First-principles data

| compound | space group | functional | remark | enthalpy of formation [eV per atom] |
|---|---|---|---|---|
| Zr4CoSi | P4/mcc, No. 124 | PBE | - | -0.48 |
| VPtTe4 | C2/m, No. 12 | optB88-vdW | doubtful: it includes the strain energy of another functional's geometry | -0.26 |
| Ti2PtPdSi4 | Pm | r²SCAN | - | -0.50 |
| RuFe | Pm-3m, No. 221 | r²SCAN | doubtful | 0.08 |